Crystal & Symmetry & Case & Method & Remark & Result \\
\hline
Ge & Fd-3m & slip by 1/6[11-2] on (111), in the glide set, under 3% tensile strain along the plane's normal, counting the work against that constant stress & LDA on r2SCAN geometries & not checked against measurements & unstable SFE with out-of-plane relaxation only 1370 mJ/m²; generalised stacking fault energy at complete slip, with relaxation restricted to the normal direction 62.6 mJ/m² \\
NiSi₂(111) surface reaction SiClN(C(CH₃)(NCH(CH₃)₂))(CH(CH₃)₂) → iPr-amd + SiCl (Si termination, all species adsorbed) & - & iPr-amd: N,N'-diisopropylacetamidinate & rev-vdW-DF2 & not checked against measurements & reaction energy with each species adsorbed separately 0.07 eV \\
gaseous Rh(CO) & - & name: carbonylrhodium & r2SCAN-D4//ωB97X-D3(BJ) & not checked against measurements & vertical IP 7.95 eV; adiabatic ionisation energy 7.94 eV; vertical electron affinity 1.17 eV; AEA 1.41 eV; anion VDE 1.52 eV \\
gaseous InH3(OH2) & - & name: aquatrihydridoindium & ωB97M-V//ωB97X-D3(BJ) & - & In 5p character of the excess-electron orbital in the fragmented anion 71 %; In 5s character of the excess-electron orbital in the fragmented anion 14 %; H 1s character of the excess-electron orbital in the fragmented anion 10 %; portion of the attached electron's MO in the fragmented anion not spanned by the occupied free-atom shells 4 %; spatial extent (rms radius) of the excess-electron orbital in the fragmented anion 2.1 Å \\
substitutional S on Ti sites at the (011) twin boundary in C54 TiSi₂ & - & coverage of 3.53 solute atoms per nm², with c the longest axis and a the shortest & r2SCAN + Landauer transport & this method missed its lab check on pure metals' clean boundaries; may not be converged & RA_doped − RA_clean 1.15 fΩ m²; specific resistance 1.98 fΩ m²; average probability of electron reflection 54.7 %; Landauer conductance per unit area 0.2767 ×10¹⁵ S/m² \\
clean W(110) surface & - & (cyclopentadienyl)tris(dimethylamido)hafnium adsorbed on a full inhibitor layer of pyrrole (bound by pyrrole → C4H4N* + ½ H2; 4.7 per nm²), less one molecule per cell,, 1.48 nm² supercell & r2SCAN+rVV10 & - & minimum N(molecule)–H(inhibitor) distance 2.28 Å; Hf height of the precursor above the pristine layer's top heavy atom 1.3 Å; q_Bader of the adsorbed molecule 0.00 e \\
InGaZnO₄ in the amorphous state & - & O atom (bonded to 1 In, 1 Ga and 1 Zn; to 1 In, 1 Ga and 2 Zn without the defect; 2.31 Å from the defect) at an O vacancy (charge +2; the missing O was bonded to 1 In and 3 Zn; nearest metals Zn at 2.2 Å, In at 2.2 Å, Zn at 2.4 Å, Zn at 2.5 Å and Zn at 3.3 Å) & r²SCAN & such values missed their lab check; a learned potential made the glass & ¹⁷O quadrupolar coupling constant C_Q 4.72 MHz; EFG tensor asymmetry 0.28 \\
aqueous cleavage of the Si-O bond of SiH(OSiH3)2-OSiH3 (a cluster model of hydrogen silsesquioxane) by water (helped by H3PO4) & - & plus 3 explicit H2O, etchant conc. 1 M, proceeding associatively & B3LYP-D4/C-PCM & this method missed its lab check & G(top) − G(bottom) at 25 °C for the two points that set the ωB97M-V barrier 84.0 kJ mol⁻¹ \\
the gas-phase ion-pair formation e⁻ + SnCl3(OAc) → SnCl2(OAc)⁺ + Cl⁻ + e⁻ & - & - & r2SCAN-D4//ωB97X-D3(BJ) & not checked against measurements & E_th (thermochemical, 0 K) 7.59 eV \\
gaseous TaH3⁺ & - & cation of: tantalum trihydride & ωB97M-V//ωB97X-D3(BJ) & - & multiplicity of the electronic ground state 2 \\
the reaction COH* → CO* + H* on Al/Sc-terminated Al3Sc(111) & - & - & RPBE//rev-vdW-DF2 & not checked against measurements & reaction energy with each species adsorbed separately -1.19 eV \\
fivefold site of GaF₃(011̄2) & - & reaction Ga* + 3 F* + C2H6(g) → Ga vacancy + GaF2(C2H5)(g) + HF(g) at a top Ga atom (originally bonded to 5 F), 2.01 nm² surface cell & RPBE//r2SCAN+rVV10 & r2SCAN+rVV10 missed its lab check on which materials etch & total reaction energy per atom removed 2.83 eV \\
pair of neutral Al and Pb atoms in vacuum & - & lowest-lying state found, taken as positive with the positive pole at Pb & scalar-relativistic r2SCAN & - & electric dipole moment μ(r = 0.6 Å) -0.17 D; electric dipole moment μ(r = 0.7 Å) 0.94 D; electric dipole moment μ(r = 0.8 Å) 2.02 D; electric dipole moment μ(r = 0.9 Å) 0.10 D; electric dipole moment μ(r = 1 Å) -0.03 D; electric dipole moment μ(r = 1.1 Å) 0.02 D \\
HfO₂ (amorphous, F coverage 6.7 nm⁻²) & - & band of the skeletal bend at Hf bonded to five F and O (mixed with the skeletal bend at Hf bonded to two F and four O; 2 modes per cell), cell area 1.2 nm² & r2SCAN+rVV10 & such values missed their lab check in r2SCAN+rVV10; one small patch, and a learned potential made the glass; less sure, as it couples to atoms that were held & harmonic vibrational frequency (intensity-weighted average) 499 cm⁻¹ \\
an isolated pair of neutral K and In atoms & - & lowest electronic state found, spin-unrestricted & scalar-relativistic r2SCAN & - & ⟨S²⟩ at 0.6 Å 2.05; ⟨S²⟩ at 0.7 Å 2.01; ⟨S²⟩ at 0.8 Å 2.01; ⟨S²⟩ at 0.9 Å 2.02; ⟨S²⟩ at 1 Å 2.02; ⟨S²⟩ at 1.1 Å 2.01 \\
zinc-blende AlP & F-43m & interstitial As & G0W0@r2SCAN + r2SCAN relaxation energies & a lower state may be missing; a charge may not be stable; not converged with the cell's size; not checked against measurements & (1+/0) CTL above the VBM 1.47 eV; acceptor ionization energy (0/1-) 1.65 eV \\
gaseous GeMeCl & - & name: chloro(methyl)germanium & ωB97X-D3(BJ) & - & interatomic distance d(Ge-C) 1.977 Å; interatomic distance d(Ge-Cl) 2.192 Å; θ_C-Ge-Cl 96 deg \\
CH₃C(O)OOH + SnH₃(SiH₃) → CH₃COOH + SnH₃(OSiH₃) (in water) & - & undissociated solutes at 1 mol L⁻¹ in pure water, no explicit solvent molecules & PBE0-D3(BJ)/SMD//B3LYP-D4 & checked against only a few measurements & reaction Gibbs energy Δ_rG at 25 °C -399.9 kJ mol⁻¹ \\
amorphous In-Ga-Zn oxide (In:Ga:Zn = 3:1:2) & - & In atom (with a share of the trapped electrons; neighbours O at 2.10, 2.19, 2.22 and 2.34 Å; nearest metal In at 2.81 Å; 3.29 Å from the defect) at interstitial H (charge -1; as a hydroxyl; nearest metals In at 2.6 Å, In at 2.7 Å, In at 3.0 Å, In at 3.0 Å and In at 3.1 Å) & HSE06 on r2SCAN geometries & such values missed their lab check, which had only other elements; a learned potential made the glass; the structure isn't a minimum in HSE06; it may ionize in a larger cell; metals trap two of the electrons, and in HSE06 such forms are almost never as stable as charge +1; includes a lasting rearrangement of the glass & ¹¹⁵In quadrupolar coupling constant C_Q -252 MHz; EFG tensor asymmetry 0.20 \\
Si(111), with one H on each top Si atom & - & etch step (*Si)GeF3 + HCl(g) → *SiH + GeClF3(g) (HCl breaking the last Ge-Si back bond), 1.15 nm² cell & transition-state theory on HSE06-D3(BJ)//r2SCAN+rVV10 & r2SCAN+rVV10 missed its lab check on barriers; a lower path may exist & log10 of the rate of passage through the TS in s⁻¹ per free site from the gas-phase reactant at 1 Torr and 25 °C -28.1; log10 of the rate of passage through the TS in s⁻¹ per free site from the gas-phase reactant at 1 Torr and 250 °C -14.9; log10 of the rate of passage through the TS in s⁻¹ per free site from the gas-phase reactant at 1 Torr and 600 °C -7.8; log base 10 of the per-second reaction rate constant of the adsorbed species at 25 °C -23.0; log base 10 of the per-second reaction rate constant of the adsorbed species at 250 °C -8.2; log base 10 of the per-second reaction rate constant of the adsorbed species at 600 °C -0.3 \\
surface reaction CCC(C)O_ads → CCO_ads + C2_ads over Mo(321) & - & - & rev-vdW-DF2 & - & C–C separation in the transition state of the bond undergoing scission 1.87 Å; ν‡ (magnitude of the imaginary frequency, fixed slab) 379 cm⁻¹; net QTAIM charge on the adsorbate in the transition state -2.85 e; zero-point energy correction to the forward activation energy -0.05 eV \\
amorphous indium gallium oxide with an atomic In:Ga ratio of 1:5 & - & Ga atom (bonded to 6 O; 2.89 Å from the defect) at interstitial H (charge +1; as a hydroxyl; nearest metals Ga at 2.3 Å, Ga at 2.6 Å, Ga at 2.6 Å, Ga at 2.7 Å and Ga at 2.9 Å) & LAK on r2SCAN geometries & such values missed their lab check; a learned potential made the glass & gallium-71 quadrupolar coupling C_Q -8.4 MHz \\
gaseous Mo(CO)2(NH3)⁻ & - & doublet, anion of: amminedicarbonylmolybdenum & PBE0-D3(BJ)//ωB97X-D3(BJ) & - & relative electronic energy of the quartet state (doublet = 0) 0.17 eV \\
3C-SiC & F-43m & La on C's site & G0W0@r2SCAN + r2SCAN relaxation energies & less sure for a partly filled d or f shell; an unsure finite-size correction; not converged with the cell's size; not checked against measurements & (4+/3+) CTL above the VBM 0.35 eV; (3+/2+) CTL above the VBM 1.05 eV \\
α-quartz SiO2 & P3221 & S on O's site, charge +1, spin 1/2, about C1 symmetry, nucleus: Si with 3 O at 1.58 to 1.59 Å and 1 S at 2.17 Å, 2.17 Å from the atom with the most spin, mean of 2 alike & PBEsol on HSE06 geometries & - & spin-up minus spin-down electron count in the atom's Voronoi cell -0.002 electrons \\
Al₂O₃ (amorphous, 7.2 surface OH per nm²) & - & C atom (bonded to 3 H and Si; C-Si 1.84 Å) of intact adsorbed SiMe2(NMe2)2, θ = 0.90 nm⁻² & HSE06 ΔSCF on r2SCAN+rVV10 geometries & its lab check passed, but had no case like this; one small patch, and a learned potential made the glass; the surface is metastable, as it has a lower form & C 1s BE (vs. E_vac of the adsorbate-free surface, one-point calibration to experiment) 289.70 eV \\
decomposition of surface-bound SiCl₂SiCl₃ to surface-bound SiCl₃ and SiCl₂ on silicon-terminated Mo₃Si(110) & - & - & optB88-vdW//rev-vdW-DF2 & not checked against measurements & reaction energy with each species adsorbed separately -0.53 eV \\
monoclinic HfO2(001) between Ti3AlC(001) electrodes & - & O atom (bonded to 3 Hf at 2.04 to 2.21 Å; 3.1 Å from the defect's centre; 4.3 Å into the monoclinic HfO2(001) from the electrode's outer plane) at Al on Hf's site (2.8 Å into the monoclinic HfO2(001) from the electrode's outer plane) in a stack & LAK ΔSCF on r2SCAN geometries & atoms' shifts narrowly missed their lab check; one small model of the interface; the stack's own moments are left out & O 1s BE shift vs. the same atom without the defect -0.33 eV \\
gas-phase reaction MnCp(CO)2(SMe2) → MnCp(CO)2 + Me2S & - & - & a collision-limit estimate on ωB97M-V//PBE0-D3(BJ) & not checked against measurements; unsure, as CCSD(T) disagrees; a ground state's spin is unsure & log10(k∞,max/s⁻¹) at 200 °C 6.8; log10(k∞,max/s⁻¹) at 300 °C 9.1; log10(k∞,max/s⁻¹) at 400 °C 10.7 \\
Al vacancy on Al/Nb-terminated D022 Al3Nb(112) & - & bulk-terminated surface & PBEsol + transition-state theory with r2SCAN vibrations & the same calculation in r2SCAN missed its lab check on pure metals' adatoms; its lowest form is Nb vacancy plus Nb on Al's site & decimal logarithm of the defect diffusivity in cm²/s for surface migration across [111̄] at 300 °C -13.2; log10 of the surface-layer thickness–diffusivity product for mass transport (δD, cm^3 s^-1), 100 °C, across [111̄], at exact stoichiometry -46.2; log10 of the surface-layer thickness–diffusivity product for mass transport (δD, cm^3 s^-1), 300 °C, across [111̄], at exact stoichiometry -33.2; log10 of the surface-layer thickness–diffusivity product for mass transport (δD, cm^3 s^-1), 400 °C, across [111̄], at exact stoichiometry -29.6 \\
Zn adatom on a free-standing 1T-SnS₂ monolayer containing a single top-layer S vacancy & - & - & HSE06+rVV10 on r2SCAN+rVV10 geometries & the same calculation in r2SCAN+rVV10 missed its lab check; may not be converged & E_TS (through-sheet penetration, free atom = 0) -0.38 eV; E_TS for penetration vs. adatom on the pristine sheet 0.63 eV \\
amorphous mixed oxide of indium, gallium and zinc in the atomic proportions 1:3:2 & - & Zn atom (neighbours O at 1.93, 2.04 and 2.08 Å; H at 1.58 Å; nearest metal Ga at 2.92 Å; 1.58 Å from the defect) at an O vacancy holding one H (charge -1; as H on metal; the missing O was bonded to 2 Ga and 1 Zn; nearest metals Zn at 1.9 Å, Ga at 2.0 Å, Ga at 2.7 Å, Ga at 3.2 Å and In at 3.4 Å) & HSE06 ΔSCF on r2SCAN geometries & not checked against measurements; a learned potential made the glass; metals trap two of the electrons, and in HSE06 such forms are almost never as stable as charge +1; without the cell's charged background, about 0.2 eV higher per unit of positive charge & XPS chemical shift ΔE_b of the Zn 2p level relative to its mean in the defect-free film 0.05 eV \\